{"formula": "Ta2WMo2", "sg": "Fmm2, No. 42", "xc": "EAM (force field)", "lowest q = 0 optical phonon frequency ν_opt (minus sign if imaginary) [1/cm]": 64.09}
{"formula": "Zr2Ti2BiSb", "sg": "I4mm, No. 107", "xc": "PET-MAD-S 1.6 (machine-learned potential)", "lowest q = 0 optical phonon frequency ν_opt (minus sign if imaginary) [1/cm]": 66.09}
{"formula": "YGeS", "sg": "P4/nmm, No. 129", "xc": "PBEsol", "lowest q = 0 optical phonon frequency ν_opt (minus sign if imaginary) [1/cm]": 80.45}
{"formula": "Nb6WRh", "sg": "I4/mmm, No. 139", "xc": "PET-OMAD-S (machine-learned potential)", "lowest q = 0 optical phonon frequency ν_opt (minus sign if imaginary) [1/cm]": 115.1}
{"formula": "InAlTe3", "sg": "Cc, No. 9", "xc": "PBEsol", "lowest q = 0 optical phonon frequency ν_opt (minus sign if imaginary) [1/cm]": 34.69}
{"formula": "HfZr5In6", "sg": "Immm", "xc": "PBEsol", "lowest q = 0 optical phonon frequency ν_opt (minus sign if imaginary) [1/cm]": 58.34}
{"formula": "Sc6ZnTe2", "sg": "P-62m, No. 189", "xc": "PBEsol", "lowest q = 0 optical phonon frequency ν_opt (minus sign if imaginary) [1/cm]": 85.08}
{"formula": "Pd2TeSe6", "sg": "P-31m, No. 162", "xc": "SevenNet-l3i5 (machine-learned potential)", "lowest q = 0 optical phonon frequency ν_opt (minus sign if imaginary) [1/cm]": 41.08}